r2SCAN on r2SCAN+rVV10 geometries predicts that a C atom (bonded to H, 2 C and Ru; C-C 1.42 to 1.51 Å, C-Ru 2.21 Å; one of 3 alike) of intact adsorbed (benzene)(1,3-cyclohexadiene)ruthenium on Ru(0001), with a quarter layer of O in hcp hollows (2×2) (coverage 0.99 per nm²) (remark: the hole is probably overscreened in this small cell) has a Bader atomic charge q(C) in the core-hole final state, hole charge counted of -1.13 e and an adsorbate's uptake of Bader electrons in response to core ionisation (overstates the charge transfer) of 0.44.
ωB97M-V without VV10//ωB97X-D3(BJ) predicts that gaseous HfCp2F (name: bis(cyclopentadienyl)fluorohafnium) has a μ_tot of 2.36 D.
r2SCAN+rVV10 gives the 180° wall between polar domains on the (11-20) plane of wurtzite ZnO (armchair 180° wall, a-lattice strained biaxially by +1%, ⊥ P_s) (remark: this method missed its lab check) a normal expansion at the domain wall, δ_⊥ of 7 pm.
ωB97M-V//r2SCAN+rVV10 predicts that the reaction Al* + 3 F* + Ga(NMe2)3(g) → Al vacancy + AlF2(NMe2)(g) + GaF(NMe2)2(g) at a top Al atom (originally bonded to 3 F and 3 O) on fluorinated α-Al2O3 (0001) surface with an F coverage of 10.2 nm⁻² (1.37 nm² cell of a rebuilt version of the surface) (remark: r2SCAN+rVV10 missed its lab check on which materials etch; the starting site has a lower form; the surface has many rebuilt forms, and lower ones may exist) has an overall reaction energy, normalised to the number of atoms removed of 4.75 eV.